| formula | case | theory | remark | binding energy of the Ru 3d5/2 photoemission line (zero at the Fermi level, calibrated using one measured line) [eV] | binding energy offset of the ruthenium 3d5/2 photoemission peak from the substrate's own peak [eV] |
|---|---|---|---|---|---|
| pristine Ru(0001) | surface Ru atom (bonded to H and 9 Ru; level with the adsorbate-free surface's top heavy atom) beside intact adsorbed SiH2(NEt2)2, coverage 0.63 per nm² | PBEsol ΔSCF on r²SCAN+rVV10 geometries | its lab check passed, but had no case like this; at best metastable, as a reacted form is lower | 279.69 | -0.30 |